Q: What does MS-PBEl give for a neutral arsenic vacancy (V_As) (site 3 of 7) in InGa4Al2As7 (space group No. 160) (simulation box of 42 atoms) (remark: doubtful: the moment doesn't fit the electron count, so bands are partly filled on this k-mesh)?
A: The total spin moment ms of the cell is 0.875 Bohr magnetons and the largest atomic spin magnetic moment is 0.056 Bohr magnetons.

Q: What does TASK give for a neutral Fe-on-Cr antisite in Mn2Cr3FeO8 (space group R-3m) (28-atom cell)?
A: The total spin moment ms of the cell is 10 Bohr magnetons and the largest atomic spin magnetic moment is 4.452 Bohr magnetons.

Q: What does PBEsol give for substitutional sulfur on the chlorine site (S_Cl) in LiH2OCl (space group No. 51) (1 of 8 replaced)?
A: The total spin moment ms of the cell is 1 Bohr magnetons and the largest atomic spin magnetic moment is 0.485 Bohr magnetons.

Task: estimate the r²SCAN result for substitutional barium on the potassium site (Ba_K) in FrKCl2 (space group No. 166) (1 of 7 replaced) (remark: doubtful: the moment doesn't fit the electron count, so bands are partly filled on this k-mesh).
Answer: total spin moment ms of the cell 0.750 Bohr magnetons and largest atomic spin magnetic moment 0.120 Bohr magnetons

Task: estimate the optPBE-vdW result for substitutional germanium on the arsenic site (Ge_As) in Al5P3AsSb (space group No. 160) (1 of 4 replaced) (remark: doubtful: the moment doesn't fit the electron count, so bands are partly filled on this k-mesh).
Answer: total spin moment ms of the cell 0.556 Bohr magnetons and largest atomic spin magnetic moment 0.046 Bohr magnetons

Q: What does r²SCAN give for Na substituting for Sr in Sr2SnO4 (space group P42/ncm) (1 in 8)?
A: The total spin moment ms of the cell is 1 Bohr magnetons and the largest atomic spin magnetic moment is 0.214 Bohr magnetons.

Task: estimate the PBEsol result for substitutional molybdenum on the indium site (Mo_In) in wurtzite indium(III) nitride (space group No. 186) (1 of 18 replaced) (remark: doubtful: the moment doesn't fit the electron count, so bands are partly filled on this k-mesh).
Answer: total spin moment ms of the cell 1.445 Bohr magnetons and largest atomic spin magnetic moment 0.899 Bohr magnetons

Q: What does r²SCAN+rVV10 give for substitutional zinc on the gallium site (Zn_Ga) (site 2 of 4) in Ga4Al4TeSe7 (space group No. 156) (1 of 16 replaced) (remark: doubtful: the moment doesn't fit the electron count, so bands are partly filled on this k-mesh)?
A: The total spin moment ms of the cell is 0.741 Bohr magnetons and the largest atomic spin magnetic moment is 0.066 Bohr magnetons.

Task: estimate the r²SCAN0 result for substitutional gallium on the silicon site (Ga_Si) in Sr3Fe3Si2NbO14 (space group No. 150) (1 of 6 replaced) (remark: not the ground state).
Answer: total spin moment ms of the cell 44 Bohr magnetons and largest atomic spin magnetic moment 4.235 Bohr magnetons

Task: estimate the PBEsol result for substitutional lead on the sodium site (Pb_Na) in CsKNa2Te2 (space group No. 12) (1 of 8 replaced).
Answer: total spin moment ms of the cell 1 Bohr magnetons and largest atomic spin magnetic moment 0.264 Bohr magnetons

Task: estimate the BLYP result for substitutional bismuth on the silicon site (Bi_Si) in modified spinel zinc orthosilicate (1 of 4 replaced).
Answer: total spin moment ms of the cell 0.904 Bohr magnetons and largest atomic spin magnetic moment 0.232 Bohr magnetons

Task: estimate the PBEsol result for substitutional indium on the lead site (In_Pb) (site 1 of 2) in LiScPb2O6 (space group No. 146) (25% In substitution).
Answer: total spin moment ms of the cell 1 Bohr magnetons and largest atomic spin magnetic moment 0.241 Bohr magnetons

Q: What does HISS give for substitutional antimony on the vanadium site (Sb_V) in layered perovskite Sr2VO4 (1 of 5 replaced)?
A: The total spin moment ms of the cell is 5 Bohr magnetons and the largest atomic spin magnetic moment is 1.052 Bohr magnetons.

Q: What does HLE16 give for Fe substituting for Si in akimotoite (MgSiO3) (space group R-3) (25% Fe)?
A: The total spin moment ms of the cell is 4.001 Bohr magnetons and the largest atomic spin magnetic moment is 3.611 Bohr magnetons.

Q: What does LDA give for a neutral Cs interstitial in Cs2Hg3Se4 (space group C2/m) (36-atom cell) (remark: doubtful: the moment doesn't fit the electron count, so bands are partly filled on this k-mesh)?
A: The total spin moment ms of the cell is 0.649 Bohr magnetons and the largest atomic spin magnetic moment is 0.152 Bohr magnetons.

Q: What does PBEsol+SOC give for substitutional mercury on the lithium site (Hg_Li) (next to 6 Cl) in Li4Cl3Br (space group No. 221) (1 of 16 replaced)?
A: The total spin moment ms of the cell is 0.999 Bohr magnetons, the largest atomic spin magnetic moment is 0.396 Bohr magnetons and the maximum absolute local orbital moment is 0.001 Bohr magnetons.